{"compound": "amorphous In-Ga-Zn oxide (In:Ga:Zn = 1:1:4)", "system": "O atom (bonded to 4 Zn; 3.00 Å from the defect) at an O vacancy with one H 3.0 Å away (charge -1; as H on metal; the missing O was bonded to 1 In and 2 Zn; the metals nearest to the vacant site are In at 1.5 Å, Zn at 1.7 Å, Zn at 2.6 Å, Ga at 3.1 Å and Zn at 3.1 Å)", "method": "LAK on r2SCAN geometries", "remark": "such values missed their lab check; a learned potential made the glass; metals trap two of the electrons, and in HSE06 such forms are almost never as stable as charge +1", "quadrupole coupling C_Q of ¹⁷O [MHz]": -1.82}
{"compound": "amorphous oxide of In and Ga in the atomic ratio 1:2", "system": "O atom (bonded to 2 Ga; 3.24 Å from the defect) at interstitial H (charge -1; as a hydroxyl; nearest metals Ga at 2.4 Å, In at 2.6 Å, Ga at 2.7 Å, Ga at 2.8 Å and Ga at 3.1 Å)", "method": "r²SCAN", "remark": "such values missed their lab check; a learned potential made the glass; metals trap two of the electrons, and in HSE06 such forms are almost never as stable as charge +1; includes a lasting rearrangement of the glass", "quadrupole coupling C_Q of ¹⁷O [MHz]": -5.91, "field-gradient asymmetry η": 0.67}
{"compound": "amorphous oxide of In and Zn in the atomic ratio 1:2", "system": "O atom (bonded to 1 In and 3 Zn; 3.05 Å from the defect) at two interstitial H from a split H2 (charge 0; as one H on metal and a hydroxyl; the metals nearest to either H are Zn at 1.6 Å, Zn at 2.4 Å, Zn at 2.4 Å, Zn at 2.5 Å and In at 2.6 Å)", "method": "r²SCAN", "remark": "such values missed their lab check; a learned potential made the glass", "quadrupole coupling C_Q of ¹⁷O [MHz]": 2.64, "field-gradient asymmetry η": 0.66}
{"compound": "amorphous oxide of In and Zn in the atomic ratio 1:5", "system": "O atom (bonded to 3 In and 1 Zn; 3.15 Å from the defect) at an O vacancy (charge +2; the missing O was bonded to 3 In and 1 Zn; nearest metals In at 2.3 Å, In at 2.4 Å, In at 2.7 Å, Zn at 2.8 Å and Zn at 3.2 Å)", "method": "HSE06 on r2SCAN geometries", "remark": "such values missed their lab check; a learned potential made the glass", "quadrupole coupling C_Q of ¹⁷O [MHz]": -2.55}